Task: estimate the GGA-PBEsol result for a (1 0 0)-oriented surface of SrGa4 (I4/mmm) (t_film = 6.6 Å).
Answer: surface energy σ 0.81 J m-2

Q: What does GGA-PBE give for a (10-10)-oriented surface of MoP (P63/mmc) (t_film = 5.5 Å) (remark: doubtful: it includes the strain energy of another functional's geometry)?
A: The surface energy σ is 1.51 J m-2.

Task: estimate the GGA-PBE result for a (1 0 1)-oriented surface of AlCu (P4/mmm) (t_film = 10.7 Å) (remark: doubtful: it includes the strain energy of another functional's geometry).
Answer: surface energy σ 0.55 J m-2

Task: estimate the LDA result for a (1 0 0)-oriented surface of HfSnO4 (Cmmm) (t_film = 16.9 Å) (remark: doubtful: it includes the strain energy of another functional's geometry).
Answer: surface energy σ 1.27 J m-2